First-principles data

Q: What does PET-OMAD-S (machine-learned potential) give for Ta2Al3C4 (P63/mmc)?
A: The volume is 11.0 Å^3/atom.

Q: What does GFN1-xTB (tight binding) give for 3R-MoSSe (remark: doubtful: it relaxed to a cell whose proportions differ from the given one's by over 8%)?
A: The volume is 18.6 Å^3/atom.